Computed values

According to MS0, the Ge_C defect in beta-Mn-type Mo₃Al₂C (1-in-4 replacement) has a density of states within about 0.4 eV of the Fermi level of 0.583 states/eV per atom.
According to hybrid DFT (HSE06), a (010)-oriented surface of Li₂PbO₃ in C2/c, monoclinic (13.9 Å thick) has a mean distance to the nearest neighbour of 2.026 Å, a distance between the film's outermost nuclei of 12.38 Å and a shortest distance between two atoms of 1.864 Å.
At the r2SCAN+rVV10 level, the Te_I defect (site 3 of 3) in W₂O₃I₄ in P1̄, triclinic (1-in-16 replacement) shows a substitution energy of 1.09 eV.
At the DFT (PBEsol) level, Y₂ScNiCu₂Al₃ in Amm2, orthorhombic shows a density of states within about 0.4 eV of the Fermi level of 0.725 states/eV per atom.
According to vdW-DF2, the V_Cu (q = 0) defect (site 2 of 11) in Cu₁₁Sb₃ in Pm, monoclinic (Cu-rich limit, 28-atom supercell) (remark: doubtful: it includes the strain energy of another functional's geometry) has a formation energy of -1.02 eV.
At the DFT (r2SCAN) level, a (100)-oriented surface of Zr₂Co₂Sn in Cmmm, orthorhombic (5.8 Å thick) shows a density of states within about 0.2 eV of the Fermi level of 0.929 states/eV per atom.
According to DFT (PBEsol), a (101)-oriented surface of RuNi₂Al₃ in P4/mmm, tetragonal (8.4 Å thick) has a work function of 4.50 eV.
According to OFR2, Ga substituting for In in CuInSn2 in P4/mmm (25% Ga) (remark: doubtful: the k-mesh, or the interpolation on it, may be too coarse) has a density of states within about 0.4 eV of the Fermi level of 0.414 states/eV per atom.